DFT results

* Nd5ZnSe4 in I4/m: r²SCAN+rVV10 formation energy from the elements -1.80 eV per atom
* PbTaSe2 in P-6m2: r2SCAN formation energy from the elements -0.69 eV per atom
* LuOs2Al10 in Cmcm: r2SCAN formation energy from the elements -0.49 eV per atom
* Y3U2Ru4 in I4/mmm: r2SCAN formation energy from the elements -0.37 eV per atom
* Al2Sn4O11 in P-1: r²SCAN+rVV10 formation energy from the elements -2.23 eV per atom
* AgBi3O6 in P2/m: r2SCAN formation energy from the elements -0.97 eV per atom
* TiNb4Mo3 in Pmmm: r2SCAN formation energy from the elements -0.09 eV per atom
* Fe6Ga2B in Fm-3m: r2SCAN formation energy from the elements -0.02 eV per atom